Computed values

Within binary-encounter-Bethe (BEB) theory on Hartree-Fock orbitals with an ωB97M-V threshold, gaseous Al(OH)3 (name: trihydroxoaluminium) (remark: this method missed its lab check) is found to have a maximum total electron ionization cross section σ_max of 7.74 Å².
gaseous ZnEt2(thf) (name: diethyl(tetrahydrofuran)zinc) was studied in binary-encounter-Bethe (BEB) theory on G0W0 levels//ωB97X-D3(BJ) (remark: this method missed its lab check), where its maximum total electron ionization cross section σ_max equals 28.1 Å².
gaseous n-C5H12 (name: pentane) was studied in binary-encounter-Bethe (BEB) theory on G0W0 levels//ωB97X-D3(BJ) (remark: this method missed its lab check), where its maximum total electron ionization cross section σ_max equals 15.0 Å².
Within binary-encounter-Bethe (BEB) theory on Hartree-Fock orbitals with an ωB97M-V threshold, gaseous AsI2 (name: arsenic diiodide) (remark: this method missed its lab check) is found to have a maximum total electron ionization cross section σ_max of 14.4 Å².
gaseous SH(OMe) (name: hydrido(methoxo)sulfur) was studied in binary-encounter-Bethe (BEB) theory on Hartree-Fock orbitals with an ωB97M-V threshold (remark: this method missed its lab check), where its maximum total electron ionization cross section σ_max equals 7.96 Å².
Within binary-encounter-Bethe (BEB) theory on G0W0 levels//ωB97X-D3(BJ), gaseous GeBr2I (name: dibromoiodogermyl radical) (remark: this method missed its lab check) is found to have a maximum total electron ionization cross section σ_max of 17.7 Å².
gaseous Ge(CH2Ph)Cl3 (name: (benzyl)trichlorogermane) was studied in binary-encounter-Bethe (BEB) theory on G0W0 levels//ωB97X-D3(BJ) (remark: this method missed its lab check), where its maximum total electron ionization cross section σ_max equals 29.6 Å².
gaseous SiMe2(NHSiMe3) (name: dimethyl(trimethylsilylamido)silicon) was studied in binary-encounter-Bethe (BEB) theory on G0W0 levels//ωB97X-D3(BJ) (remark: this method missed its lab check), where its maximum total electron ionization cross section σ_max equals 25.9 Å².